Calculated properties

NaBe₄As₃ (P4/mmm)
functional: BEEF-vdW
remark: without LO-TO splitting
highest Γ-point phonon frequency: 553 cm^-1

Nb₃Si₂ (P4/mbm)
functional: PET-OMat-S (machine-learned potential)
remark: without LO-TO splitting
highest Γ-point phonon frequency: 445 cm^-1

Ga₃AlSe₂S₂ (P3m1)
functional: SevenNet-l3i5+D3(BJ) (machine-learned potential)
remark: without LO-TO splitting
highest Γ-point phonon frequency: 403 cm^-1

CaCdAl4Ge2 (R-3m)
functional: PET-OMat-S (machine-learned potential)
remark: without LO-TO splitting
highest Γ-point phonon frequency: 265 cm^-1

CoPdSi4 (R-3m)
functional: PET-OMat-S (machine-learned potential)
remark: without LO-TO splitting
highest Γ-point phonon frequency: 360 cm^-1

Ga₄NP₂Sb (Pm)
functional: PET-MAD-S 1.6 (machine-learned potential)
remark: without LO-TO splitting
highest Γ-point phonon frequency: 511 cm^-1

Ti₂Cr₂C₃ (R3̄m)
functional: PET-OMat-S (machine-learned potential)
remark: without LO-TO splitting
highest Γ-point phonon frequency: 642 cm^-1

VCrPt₆ (P4/mmm)
functional: MACE-MPA-0 (machine-learned potential)
remark: without LO-TO splitting
highest Γ-point phonon frequency: 200 cm^-1

Cd3ZnSeTe3 (P3m1)
functional: r2SCAN
remark: without LO-TO splitting
highest Γ-point phonon frequency: 191 cm^-1

GaBPAs (R3m), (0001) plane strained biaxially by +2.4%
functional: BEEF-vdW
remark: without LO-TO splitting
highest Γ-point phonon frequency: 693 cm^-1

Sr₂BiTaO₆ (Amm2)
functional: MACE-MPA-0+D3(BJ) (machine-learned potential)
remark: doubtful: it relaxed to a cell whose proportions differ from the given one's by over 8%; without LO-TO splitting
highest Γ-point phonon frequency: 840 cm^-1

Zr₂MnIr₂RuAl₂ (P4̄m2)
functional: MACE-MPA-0 (machine-learned potential)
remark: without LO-TO splitting
highest Γ-point phonon frequency: 311 cm^-1